Simulation summary

| Formula | Space group | System | Functional | Remark | Result |
|---|---|---|---|---|---|
| amorphous phase of In-Ga-Zn-O with 2:3:1 cation stoichiometry | - | O atom (bonded to 2 Ga and 1 Zn; 3.22 Å from the defect) at interstitial H (charge +1; as a hydroxyl; nearest metals Ga at 2.6 Å, In at 2.7 Å, In at 2.7 Å, Zn at 3.2 Å and Ga at 3.2 Å) | r2SCAN meta-GGA | not checked against measurements; a learned potential made the glass; includes a lasting rearrangement of the glass; without the cell's charged background, about 0.2 eV higher per unit of positive charge; with the core hole its sign may differ | initial-state O 1s core-level shift (CLS) from the mean O binding energy in the defect-free film 0.65 eV; O 1s binding energy shift in the initial-state approximation, relative to the same atom without the defect 0.07 eV |
| SeZn | F4̄3m, No. 216 | Cu_Zn at the perfect screw dislocation, b = 1/2⟨110⟩, line direction ⟨110⟩, lowest-energy core structure found, one defect per 16.0 Å of line | HSE06 on r2SCAN geometries | the same calculation in r2SCAN missed its lab check in Si | segregation energy to the dislocation for charge state -1, sign chosen so that positive means attraction 0.27 eV; segregation energy to the dislocation for charge state 0, sign chosen so that positive means attraction 0.46 eV |
| wurtzite CdS | P63mc | vanadium (V, which isn't a vacancy) on Cd's site | r2SCAN+rVV10 with HSE06 band edges | less sure for a partly filled d or f shell; a charge may not be stable; this method missed its lab check | trap level E_t − E_v (+1/+2) 0.15 eV; trap depth E_c − E_t (+1/+2) 2.08 eV |
| parallel (P) GaSe-type AlSe on ZrS₂, stacked AbC BccB from bottom to top | - | stacking written from the bottom layer up, anion sites capitalized, lattice mismatch fully accommodated by strain | optB86b-vdW | not checked against measurements; sensitive to the choice of valence shells | energy relative to AbC AbbA stacking 15.90 meV per unit cell; vertical distance between the nearest atomic planes of adjacent layers 3.168 Å |
| Co_2/InP(110) (clean surface) | - | lowest-energy isomer located, incl. any surface reaction | rev-vdW-DF2 | the same calculation in r2SCAN+rVV10 missed its lab check; an atom lies within the surface; it reacts with the surface, and a lower structure may well be missing | energy released per atom when isolated adatoms aggregate into the cluster (positive if exothermic) 0.39 eV |
| InGaZnO₄ (amorphous, low density, 4.75 g/cm³) | - | O atom (bonded to 1 In, 1 Ga and 1 Zn; to 1 In, 1 Ga and 2 Zn without the defect; 2.11 Å from the defect) at an O vacancy (charge +2; the missing O was bonded to 2 Ga and 2 Zn; nearest metals Ga at 1.7 Å, Zn at 2.1 Å, Ga at 2.5 Å, Zn at 2.7 Å and Ga at 3.1 Å) | r2SCAN meta-GGA | not checked against measurements; a learned potential made the glass; includes a lasting rearrangement of the glass; without the cell's charged background, about 0.2 eV higher per unit of positive charge; with the core hole its sign may differ | initial-state O 1s core-level shift (CLS) from the mean O binding energy in the defect-free film 0.20 eV; O 1s binding energy shift in the initial-state approximation, relative to the same atom without the defect -0.05 eV |
| bare θ-TaN(0001), ending in Ta | - | ordered monolayer of the phosphonic acid C6H7O3P (R-PO(OH)2 → RPO3H* + ½ H2, R = phenyl), coverage 4.48 molecules nm⁻², 2 per surface cell | rev-vdW-DF2 | not checked against measurements | bare-substrate work function 5.27 eV |
| m-ZrO₂(1̄11) fluorinated to 18.0 F per nm² | - | reaction ZrCl3* + F* + SiCl4(g) → ZrCl4* + SiFCl3(g) at a top Zr atom (originally bonded to 6 F; already out on the surface, 6.4 Å from its lattice site), 1.33 nm² supercell with the surface rebuilt | ωB97M-V//r2SCAN+rVV10 | not checked against measurements; a state may be metastable; the surface has many rebuilt forms, and lower ones may exist; the surface is metastable, as it has a lower form | energy of reaction for ligand uptake -0.04 eV |
| bare C54-phase TiSi₂(001) | - | O atom (bonded to C; O-C 1.15 Å; one of 2 alike) of intact adsorbed Mo(CO)6, coverage = 0.64/nm2 | PBEsol ΔSCF on r2SCAN+rVV10 geometries | its lab check passed, but had no case like this; the thin slab distorts; the surface is metastable, as it has a lower form; at best metastable, as a reacted form is lower; a charge-transfer final state, so the main line may lie higher | O 1s binding energy (referenced to the Fermi level, calibrated to one measured line) 532.74 eV |
| α-cristobalite SiO2(101) with 4.9 single silanols per nm² | - | band of the bend of CH bonded to two C and Ir (mixed with the rock of CH2 bonded to two C; the 8th highest in wavenumber of 8 such; one mode per cell) at the reacting site after the step O-H* + Ir(EtCp)(cod) → O-Ir(cod)* + EtCpH (cod = 1,5-cyclooctadiene), 1.6 nm² cell | r2SCAN+rVV10 | not checked against measurements; the product may have lower forms | infrared intensity I_⊥ (per cell, field perpendicular to the surface plane) 11 km/mol |
| amorphous La₂O₃ with one added Cs atom | - | net charge +1, mean of the cells | HSE06 on r2SCAN geometries | not checked against measurements; a learned potential made the glass; a saddle is unconfirmed; a lower path may be missing; the glass settles at the lowest site, which raises the barrier | migration barrier over 10 Å from the lowest-energy site 3.27 eV |
| the reactant complex of the gas-phase ligand exchange NbI5 + SiH(CH3)3 → NbHI4 + SiI(CH3)3 | - | singlet | ωB97X-D3(BJ) | - | entropy minus the summed entropies of the isolated reactants, all at 1 bar and 298 K -167.4 J/(mol K); Nb···Si separation in the additional bonding contact between the reactants 3.48 Å; MBO of the extra Nb–Si bond between the two reactants 0.14; Σq_Hirshfeld (atoms of reactant 1) -0.07 e |
| amorphous phase of In-Ga-Zn-O with 1:3:2 cation stoichiometry | - | O atom (bonded to 1 In, 2 Ga and 1 Zn; 2.70 Å from the defect) at an O vacancy (charge 0; the missing O was bonded to 1 In and 2 Ga; nearest metals Ga at 1.6 Å, Ga at 1.8 Å, In at 2.5 Å, Ga at 3.0 Å and Zn at 3.2 Å) | HSE06 on r2SCAN geometries | such values missed their lab check; a learned potential made the glass | C_Q(¹⁷O) -2.92 MHz |
| adsorbate-free Ti (0001) facet | - | surface Ti atom (bonded to 9 Ti, and to 2 C and 2 O of the adsorbate; 0.3 Å above the adsorbate-free surface's top heavy atom) beside reacted Mo(CO)6 (split into C4MoO4 (on Ti), C (on Ti), O (on Ti) and CO (on Ti)), coverage = 0.84/nm2 | r2SCAN on r2SCAN+rVV10 geometries | other products may be lower | Bader atomic charge q(Ti) in the electronic ground state 1.26 e; QTAIM charge of Ti in the presence of the core hole, including the hole's charge 0.78 e |
| β-Ga₂O₃ film (C2/m phase, (2̄01) orientation, free-standing, 6 cation layers) | - | each face carrying 2 additional O as peroxide per 45 Å² cell, 2 × 1 lateral supercell, indexing cell 12.2 × 3.0 × 5.8 Å | r2SCAN+rVV10 | not checked against measurements | surface formation energy (mean of both faces, relative to the crystal and free O2 at 0 K) 2.44 J/m²; ΔE_f with respect to the bulk β (C2/m) phase and free O₂ at 0 K 569.7 meV per cation; surface peroxide formation energy E_f per extra O atom (bare slab reference, O₂ reservoir, negative if favorable) 1.611 eV; vacuum-level difference ΔE_vac between the two sides (absolute value) 0.00 eV; Δ(E_vac − E_VBM) relative to the bare film (bulk VBM, mean of the two faces) 1.45 eV |
| a Ga dangling bond (backed by three N) with added F near the interface of Si3N4 on the polar faces of Al0.25Ga0.75N | - | 0.6 Å into the Al0.25Ga0.75N from interface 1, the metal face, (0001), of Al0.25Ga0.75N against Si3N4 | TASK | one site in one model; a metastable level in HSE06; the glass itself may hold the carrier; a lower structure may be missing; the passivant also bonds to other atoms; the carrier is trapped on other atoms nearby; the same calculation in HSE06 missed its lab check | Fermi level position above the Al₀.₂₅Ga₀.₇₅N VBM where the stable charge state changes between +1 and 0 0.46 eV |
| O(2×2)/Ru(0001) surface with hcp-site O at 1/4 ML coverage | - | C atom (in CH3; bonded to 3 H, and to Ru of the surface) of the adsorbed product of the step InMe3 → InMe2* + Me*, coverage = 0.99/nm2 | RPBE ΔSCF on r2SCAN+rVV10 geometries | not checked against measurements; the product may have lower forms | ΔBE(C 1s) vs. C bonded to 3 H and In in InMe3(g) (adsorbate-free surface work function added) -1.07 eV |
| alpha-Al₂O₃ | R3̄c, No. 167 | interstitial tantalum (Taᵢ), charge -1, spin 1, about C1 symmetry, nucleus: O with 4 Al at 1.82 to 2.14 Å, 3.23 Å from the atom with the most spin | HSE06 hybrid DFT | this charge is never the stable one; the ground state is unsure | p contribution to the site's PAW-sphere spin magnetisation 0.019 electrons |
| uncoated wurtzite-phase ZnO (101̄0) | - | ordered monolayer of the phosphonic acid C2H7O3P (R-PO(OH)2 → RPO3H* + H*, R = ethyl, H* on a surface anion), coverage 2.98 molecules nm⁻², 1 per surface cell | rev-vdW-DF2 | this kind of calculation missed its lab check | molecular layer thickness, taken as the vertical distance from the uncoated surface's top atom to the layer's top atom, H not counted 4.4 Å |
| 4H-SiC(0001):OH, with a 1:1 ratio of OH to top-layer Si atoms | - | ordered monolayer of the silanetriol C6H3F5O3Si (O-H* + R-Si(OH)3 → O-Si(OH)2R* + H2O, R = pentafluorophenyl), coverage 4.07 molecules nm⁻², 2 per surface cell | BEEF-vdW on rev-vdW-DF2 geometries | this kind of calculation missed its lab check; on the hexagonally stacked one of this polytype's two terraces; such changes were mostly too negative; the silanes aren't cross-linked; the uncoated slab has two close forms, which differ in work function | coating-induced work function change Δφ from the vacuum level shift under flat-band conditions 0.56 eV |
| amorphous indium-gallium oxide (2:1 In:Ga) | - | O atom (bonded to 2 In and 1 Ga; to 3 In and 1 Ga without the defect; 2.70 Å from the defect) at two interstitial H from a split H2 (charge 0; as one H on metal and a hydroxyl; the metals nearest to either H are In at 1.7 Å, Ga at 2.5 Å, In at 2.7 Å, In at 2.8 Å and In at 3.0 Å) | LAK on r2SCAN geometries | such values missed their lab check; a learned potential made the glass | C_Q(¹⁷O) 3.20 MHz |
| reaction Rh(acac)(cod)* → Rh(cod)* + acac* on Rh(111) precovered with 2.5 CH3 per nm² | - | 1.57 nm² cell, acac: acetylacetonate, cod: 1,5-cyclooctadiene | rev-vdW-DF2 | this method missed its lab check on clean surfaces' barriers; the layer rearranges into a higher form than its reference, and a lower one may exist; the search may have missed a lower arrangement of the layer; DFT didn't follow the whole path | activation energy from the adsorbed reactant 0.50 eV |
| Zn segregant at the N-terminated Rh(111)/TiN(111) coincidence interface | - | Γ = 1/1.00 atoms/nm², 16:13 interface supercell, twisted by 13.9°, TiN lattice strained -0.4% and -0.4% | r2SCAN meta-GGA | this method missed its lab check; an idealized interface, with no sites tried inside the TiN; the host has moments that may be an artifact | change in ideal work of separation per segregant atom, Rice-Wang thermodynamic model, segregant on the Rh fracture surface (negative if embrittling) -0.21 eV; W_sep(segregated) − W_sep(clean), solute on the Rh free surface -0.03 J/m² |
| (2×1) Ge(100) with one hydrogen atom chemisorbed on each atom of the surface dimers | - | etch step (*Ge)2(*GeH)GeCl + HF(g) → (*Ge)2GeClF + *GeH2 (HF breaking the Ge-Ge dimer bond), in-plane cell area of 1.28 nm² | transition-state theory on RPBE//r2SCAN+rVV10 | r2SCAN+rVV10 missed its lab check on barriers | log10 reaction rate (s⁻¹ per free site, from gas, 1 Torr, 25 °C) -21.3; log10 reaction rate (s⁻¹ per free site, from gas, 1 Torr, 250 °C) -10.7; log10 reaction rate (s⁻¹ per free site, from gas, 1 Torr, 600 °C) -5.0 |